Calculated properties

Calculations on Si replacing Hf neighboring a missing Hf atom in ordered Hf0.5Zr0.5O2 [#7] (polar orthorhombic phase, Hf and Zr in alternate (001) planes, charge -4, C1 symmetry, local vibrational mode: the 3rd highest of 3, mainly a stretch of O-Si) with PBEsol at r2SCAN's lattice (remark: its lab check passed, but had no case like this; may lie within the host's longitudinal optical band) yield a mode frequency (harmonic) of 802 cm^-1.

Calculations on Ru randomly substituted for Al in cubic scandium trialuminide [#221] (2.9 per 100 lattice sites, or 4% of the Al sites) with GGA-PBEsol yield a closest Ru···Ru contact of 3.00 Å, a minimum Ru–Sc nearest-neighbor distance of 2.82 Å, a minimum Ru–Al nearest-neighbor distance of 2.68 Å, a closest Sc···Sc contact of 4.00 Å, a minimum Sc–Al nearest-neighbor distance of 2.77 Å and a closest Al···Al contact of 2.68 Å.

With r2SCAN meta-GGA, we obtain for Sc replacing Ti in anatase titanium dioxide (net spin 0 μB at charge +1 and 1 μB at charge 0) (remark: the same atoms are lower as another defect; the spin is unsure; may be a broken-symmetry spin state) a mass-weighted lattice relaxation ΔQ between the +1 and 0 charge states of 2.10 amu^½ Å and a largest atom displacement on changing charge state, +1/0 of 0.16 Å.

With HSE06 hybrid DFT, we obtain for Cl replacing O neighboring N replacing O in α-aluminum oxide [#167] (charge +1, spin 1/2, about C1 symmetry, nucleus: Cl with 4 Al at 2.15 to 2.32 Å, part of the defect, 2.61 Å from the atom with the most spin) (remark: the isotropic part lacks core polarization; in a test radical the isotropic part was over 25% off the all-electron value) a ³⁵Cl principal hyperfine coupling constant of smallest magnitude of 24.7 MHz, a chlorine-35 hyperfine interaction principal value of second-largest magnitude of 24.9 MHz and a ³⁵Cl HFC tensor principal component (largest in magnitude) of 56.0 MHz.

Calculations on interstitial H near the interface of pseudomorphic Si on Si0.75Ge0.25(001) (2.7 Å into the Si0.75Ge0.25 from interface 1, bonded to 2 Si at charge +1, bonded to 1 Si at charge -1) with TASK (remark: one site in one model; a metastable level in HSE06; the same calculation in HSE06 missed its lab check) yield a Fermi level position above the Si0.75Ge0.25 VBM where the stable charge state changes between +1 and 0 of 0.55 eV and a Fermi level position above the Si0.75Ge0.25 VBM where the stable charge state changes between 0 and -1 of 0.41 eV.

Calculations on the reaction O(g) → O(surface) on O-covered Ir(100) at a coverage of 3.4 O atoms/nm², starting from the clean surface (1.18 nm² cell) with rev-vdW-DF2//r2SCAN+rVV10 (remark: r2SCAN+rVV10 missed its lab check) yield a mean differential reaction energy over the range from zero to this coverage of -5.19 eV.

Calculations on the reaction Mo(PhEt)2* → Mo(PhEt)* + PhEt* on Mo(110) precovered with 9.1 NH per nm² (1.75 nm² cell, PhEt: ethylbenzene) with harmonic transition-state theory on optB88-vdW//rev-vdW-DF2 (remark: the same calculation in rev-vdW-DF2 missed its lab check on clean surfaces' barriers; the program warned about an electronic state; the layer has a lower arrangement that the search missed; the path may rise further; only an estimate, as no saddle converged; may be too fast, as any rise to the separated fragments isn't counted) yield a log10(k_f/s⁻¹) at 200 °C of -4.3, a log10(k_f/s⁻¹) at 300 °C of -1.3 and a log10(k_f/s⁻¹) at 400 °C of 0.8.

Calculations on Cu_4/Si(100)-(2×1) with each dimer capped by one NH2 and one H, all NH2 groups lying along one side of the row (lowest form found, unreacted with the surface) with HSE06+D3(BJ)//r2SCAN+rVV10 (remark: the same calculation in r2SCAN+rVV10 missed its lab check; an atom lies within the surface; includes a change of depth between the clusters; rests on an intact structure that is metastable against reacting with the surface) yield a ΔE of fission into supported clusters of size 2 and 2 of 0.78 eV.

Calculations on a surface O atom (bonded to 3 La, and to Hf of the adsorbate; 1.0 Å below the adsorbate-free surface's top heavy atom) beside the adsorbed product of the step O-Hf(C5H5)(NMe2)2* + H2O → O-Hf(C5H5)(NMe2)(OH)* + HNMe2 (earlier: HfCp(NMe2)3 binds at O-H and loses NMe2 as HNMe2) on hydroxylated hexagonal La2O3(0001) with a surface OH concentration of 10.0 × 10¹⁴ cm⁻² (coverage 0.83 per nm²) with PBEsol ΔSCF on r2SCAN+rVV10 geometries (remark: its lab check passed, but had no case like this; one of several forms of this termination; the surface is metastable, as it has a lower form; the product may have lower forms; a little less sure, as it converged slowly) yield an O 1s BE (vs. E_vac of the adsorbate-free surface, one-point calibration to experiment) of 532.82 eV.

With PBEsol on r2SCAN geometries, we obtain for Be solute in cubic nickel monoaluminide [#221] (rich limits set by the pure elements or spontaneous vacancies, ignoring other compounds) (remark: the same calculation in r2SCAN missed its lab check; this route is in doubt) an equilibrium activation energy Q for diffusion via Ni vacancies in the Ni-rich limit, measured from its lowest-energy site of 5.49 eV, an equilibrium activation energy Q for diffusion via Al vacancies in the Ni-rich limit, measured from its lowest-energy site of 2.90 eV, an equilibrium activation energy Q for diffusion via Ni vacancies in the Al-rich limit, measured from its lowest-energy site of 2.41 eV and an equilibrium activation energy Q for diffusion via Al vacancies in the Al-rich limit, measured from its lowest-energy site of 4.29 eV.

Calculations on PF3-precovered (3.7 nm⁻²), Si-terminated Mo3Si(110) with adsorbed SiH3 (1.35 nm² cell) with r2SCAN+rVV10//rev-vdW-DF2 (remark: the same calculation in rev-vdW-DF2 missed its lab check on clean surfaces) yield a reaction energy of formation from gaseous SiH4 and gaseous H2 of -0.76 eV and a ΔΔE_ads vs. clean surface (positive = weaker binding) of 0.56 eV.

Calculations on GB diffusion of Ti in the Σ5 (310)[001] symmetric tilt GB of fcc Al with r2SCAN meta-GGA (remark: this method missed its lab check) yield a migration energy of the substitutional titanium–aluminum vacancy complex along [001] of 1.23 eV, an energy barrier for Ti interstitial or interstitialcy migration along [001] of 1.09 eV and an energy barrier for Ti interstitial or interstitialcy migration along [1-30] of 1.43 eV.

Calculations on gas-phase ligand exchange between NiCl2 and SiH(CH3)3 to form NiHCl and SiCl(CH3)3 with ωB97X-D3(BJ) yield a Ni-H bond length in the first product (bond formed by the reaction) of 1.52 Å, a Mayer bond order of the first product's new nickel–hydrogen bond of 0.96, a q_Ni (Hirshfeld, product 1) of 0.42 e, a length of the new silicon–chlorine bond in the second reaction product of 2.08 Å, a Mayer bond order of the second product's new silicon–chlorine bond of 1.09 and a charge on the silicon centre in the second product by Hirshfeld partitioning of 0.39 e.

Calculations on the dissociation of adsorbed HCOOH into adsorbed HCOO and H on F-precovered Rh(111) (9.9 F atoms per nm²) (1.01 nm² cell) with rev-vdW-DF2 (remark: the barrier may be too high, as the path starts above the reactants' lowest state) yield an O–H distance in the transition state, breaking bond of 1.41 Å, a magnitude of the imaginary vibrational wavenumber at the saddle point, slab kept rigid of 747 cm^-1, a q_ads(TS), net Bader charge of -0.09 e and a ZPVE correction to the forward barrier height of -0.19 eV.

Calculations on a ZrS2 monolayer on a polar CuBiP2S6 monolayer (√3×√3 on 1×1 cells, rotated by 30°, the polar layer strained to fit) with r2SCAN+rVV10 (remark: not checked against measurements) yield a biaxial strain in the CuBiP2S6 layer of 1.89 %, a magnitude of the vacuum-level difference across a freestanding CuBiP2S6 layer on this lattice of 0.277 V and a biaxial strain in the ZrS2 layer of 0.00 %.

With ωB97M-V/SMD//B3LYP-D4, we obtain for aqueous-phase scission of the tantalum–oxygen bond in TaO(OH)2-OTaO(OH)2 (a molecular model for Ta2O5) by H3PO4 (6 further explicit waters, etchant at 1 mol/L, a path on which the metal first binds the new group) (remark: this method missed its lab check; includes the metal's uptake of water; the metal may hold too few waters; forms with a further bridge, which can be much lower, were left out) a ΔG_PC relative to isolated reactants (T = 25 °C) of -106.6 kJ mol⁻¹.